First-principles data

Calculations on a surface Zn atom (bonded to 4 O, and to F of the adsorbate; 1.0 Å below the adsorbate-free surface's top heavy atom) beside reacted NF3 (split into NO (with O from the slab, on O) and 3 × F (on Zn)) on hydroxylated wurtzite ZnO(0001) surface with 5.6 OH per nm² in bridge sites (0.92 nm⁻² coverage) with r2SCAN+rVV10 (remark: the slab has an unscreened polarization field; other products may be lower) yield a shortest Zn–O bond length of 2.07 Å, a largest bond length d(Zn–O) of 2.17 Å and a length of the Zn-F bond to the adsorbed species of 2.13 Å.